Computed values

formula	symmetry	functional	remark	result
FeSbTe	P21/c	DFT (r2SCAN)	-	rms vibrational amplitude of iron along a single axis at T = 0 K 0.039 Å; rms vibrational amplitude of antimony along a single axis at T = 0 K 0.035 Å; rms vibrational amplitude of tellurium along a single axis at T = 0 K 0.033 Å
Ce2RhIn8	P4/mmm	DFT (r2SCAN)	without LO-TO splitting	top zone-centre optical mode 179 cm^-1